Calculated properties

CrV$_2$CN$_2$ in Fmmm, No. 69
functional: DFT-PBEsol
near-Fermi-level density of states (DOS, window half-width ≈ 0.4 eV): 0.744 states/eV per atom
maximum atom-resolved spin moment: 1.187 μB

Ba$_2$FeNbO$_6$ in P4/mmm, No. 123, initial space group P4/mmm
functional: MACE-MPA-0 (machine-learned potential)
polycrystalline shear modulus in the Voigt-Reuss-Hill approximation: 77.55 GPa
VRH Young's modulus: 196.0 GPa
stiffness matrix element C11: 257.2 GPa
stiffness matrix element C12: 92.04 GPa
stiffness matrix element C13: 92.90 GPa
stiffness matrix element C33: 186.8 GPa